Compound & Symmetry & Case & Theory & Calculated energy band gap [eV] \\
\hline
Hf$_{3}$TiS$_{2}$Se$_{6}$ & C2/m & two-dimensional structure, 2 layers thick & HSE06+D3 & 0.9 \\
La$_{4}$InGa$_{3}$ & R$\bar{3}$m & (11$\bar{2}$0) facet, 5.3 Å thin film & HSE12s & 0.0 \\